{"formula": "Cu₂La₂O₅", "sg": "No. 84", "xc": "r²SCAN", "crystallographic density Dx [g/cm3]": 6.59, "signed distance to the hull of all other phases (positive above) [meV/atom]": 25, "atomization energy per atom [eV/atom]": 5.70}
{"formula": "Heusler FeGaNi₂", "xc": "r²SCAN", "crystallographic density Dx [g/cm3]": 8.68, "signed distance to the hull of all other phases (positive above) [meV/atom]": 29, "atomization energy per atom [eV/atom]": 4.44, "D(EF) [per eV per atom]": 0.92}
{"formula": "Na3PO4", "sg": "I-42d", "xc": "r²SCAN", "crystallographic density Dx [g/cm3]": 2.90, "signed distance to the hull of all other phases (positive above) [meV/atom]": 29, "atomization energy per atom [eV/atom]": 4.59, "expt.": "Na3PO4 (P-421c): cohesive energy 3550.7 kJ/mol (enthalpy of atomisation at 298 K)"}
{"formula": "IrLaTe", "sg": "No. 62", "xc": "r²SCAN", "E_f [eV/atom]": -1.07}
{"formula": "CaMn₂O₆Sr", "sg": "No. 31", "xc": "r2SCAN+U", "E_f [eV/atom]": -2.51}
{"formula": "AuBr₆CuRb₂", "sg": "No. 139", "xc": "HSEsol", "total magnetic moment per atom [Bohr magnetons per atom]": 0.00}
{"formula": "NdMoBO6", "sg": "P21", "xc": "r2SCAN+rVV10", "crystallographic density Dx [g/cm3]": 5.24, "signed distance to the hull of all other phases (positive above) [meV/atom]": 12}
{"formula": "Mg2NiMn3O8", "sg": "C2/m", "case": "element: Mn", "xc": "r2SCAN+U+V", "average Hubbard interaction ⟨U⟩ by the linear-response (LR) method at the r2SCAN level [eV]": 6.46, "mean linear-response V (metal–ligand, r2SCAN) [eV]": 0.93}
{"formula": "Ca₅Sn₃Sr", "sg": "No. 66", "xc": "GGA-PBE", "E_f [eV/atom]": -0.61}
{"formula": "Cr₂O₄Rh", "sg": "No. 227", "xc": "r²SCAN", "E_f [eV/atom]": -1.77}
{"formula": "Co₄S₅", "sg": "No. 82", "xc": "PBE, unrelaxed", "PBE average altermagnetic splitting [eV]": 0.083, "maximal altermagnetic spin-splitting energy at the GGA-PBE level [eV]": 0.34, "PBE current spin polarization along the optimal direction [%]": 42, "maximum site-resolved magnetic moment calculated with PBE [μB]": 1.15}
{"formula": "SbSeTeTl", "sg": "No. 8", "xc": "r2SCAN+rVV10", "total magnetic moment per atom [Bohr magnetons per atom]": 0.00}
{"formula": "Ag₃Au₃Cu₂S₄", "sg": "No. 166", "xc": "r²SCAN", "optical dielectric constant calculated with r2SCAN": 9.24}
{"formula": "Ba₃O₅Zr", "sg": "No. 71", "xc": "HSE", "E_f [eV/atom]": -3.00}
{"formula": "Gd₂NiSb₄", "sg": "No. 115", "xc": "r2SCAN+rVV10", "crystallographic density Dx [g/cm3]": 8.18, "signed distance to the hull of all other phases (positive above) [meV/atom]": 14, "atomization energy per atom [eV/atom]": 4.37, "D(EF) [per eV per atom]": 0.43}
{"formula": "CCl₂Gd₂", "sg": "No. 156", "xc": "r2SCAN+rVV10", "total magnetic moment per atom [Bohr magnetons per atom]": 0.00}
{"formula": "LaO₆Ra₂Ta", "sg": "No. 12", "xc": "r2SCANh", "V/N [Å³/atom]": 16.7}
{"formula": "Pt₄Se₃Te", "sg": "No. 111", "xc": "r²SCAN", "crystallographic density Dx [g/cm3]": 10.39, "atomization energy per atom [eV/atom]": 4.40, "D(EF) [per eV per atom]": 0.027}
{"formula": "manganous chloride", "sg": "No. 122", "xc": "r2SCAN+U", "calculated minimum direct energy gap [eV]": 4.92}
{"formula": "CrMoO₄", "sg": "No. 109", "xc": "r2SCAN+U", "total magnetic moment per atom [Bohr magnetons per atom]": 0.67}
{"formula": "calcium manganese oxide", "sg": "No. 74", "xc": "r2SCAN+U", "crystallographic density Dx [g/cm3]": 4.61, "signed distance to the hull of all other phases (positive above) [meV/atom]": 22}
{"formula": "SbTiV", "sg": "No. 164", "xc": "GGA-PBE", "shear modulus G [GPa]": 39, "modulus of elasticity in tension [GPa]": 104}
{"formula": "LiIrSi", "sg": "P4/nmm", "xc": "GGA-PBE", "crystallographic density Dx [g/cm3]": 7.66, "signed distance to the hull of all other phases (positive above) [meV/atom]": -9, "atomization energy per atom [eV/atom]": 5.10, "D(EF) [per eV per atom]": 0.21}
{"formula": "BaIn₂S₆Si", "sg": "No. 9", "xc": "r2SCAN+rVV10", "V/N [Å³/atom]": 25.6}
{"formula": "Br₂LiY", "sg": "No. 194", "xc": "HSEsol", "V/N [Å³/atom]": 21.9}
{"formula": "MgNiTe", "sg": "No. 216", "xc": "r²SCAN", "total magnetic moment per atom [Bohr magnetons per atom]": 0.00}
{"formula": "BBaC₃N₃", "sg": "No. 167", "xc": "r²SCAN", "total magnetic moment per atom [Bohr magnetons per atom]": 0.00}
{"formula": "AgB₂LiO₄", "sg": "No. 1", "xc": "r2SCAN+rVV10", "incompressibility [GPa]": 66}
{"formula": "CoMn₂Ni", "sg": "No. 123", "xc": "r²SCAN", "largest local moment [μB]": 3.41, "μ_0M_s [T]": 2.20, "unsigned degree of spin polarisation at EF [%]": 79, "energetic preference for ferromagnetism over the lowest-lying alternative ordering [meV per magnetic atom]": 89.7}
{"formula": "Ni3InAlSe2", "sg": "R-3m", "xc": "r²SCAN", "V/N [Å³/atom]": 16.2}
{"formula": "half-Heusler ZrCoSb", "sg": "F-43m", "xc": "HSE", "calculated energy band gap [eV]": 1.58}
{"formula": "Ca2Zn2P2Te", "sg": "R-3m", "xc": "r2SCAN+rVV10", "total magnetic moment per atom [Bohr magnetons per atom]": 0.00}